First-principles data

CdGePSb (Pc), P1 ordering, 50% unlike pairs by r²SCAN → ΔE relative to the I212121 configuration 16.11 meV per atom
MgSnCSe (Amm2) by r²SCAN → ΔE relative to the I212121 configuration 31.31 meV per atom
AlCuSSe (P1), P1 ordering, 58% unlike pairs by SevenNet-l3i5+D3(BJ) (machine-learned potential) → ΔE relative to the I212121 configuration -1.023 meV per atom
AlKSeTe (Cc) by LAK (remark: doubtful: it includes the strain energy of another functional's geometry) → ΔE relative to the I212121 configuration -14.84 meV per atom
MgGeSbAs (Ama2), C2 order with 58% unlike pairs by OFR2 (remark: doubtful: it includes the strain energy of another functional's geometry) → ΔE relative to the I212121 configuration 53.99 meV per atom
AgInTeSe (P1), P1 order with 58% unlike pairs by optPBE-vdW (remark: doubtful: it includes the strain energy of another functional's geometry) → ΔE relative to the I212121 configuration -0.652 meV per atom